## TlCuSe (P4/nmm), neutral Se antisite on the Tl site, periodic cell with 24 atoms
rev-vdW-DF2 results
remark: doubtful
total spin magnetic moment of the cell: 0.199 Bohr magnetons
largest atomic spin magnetic moment: 0.016 Bohr magnetons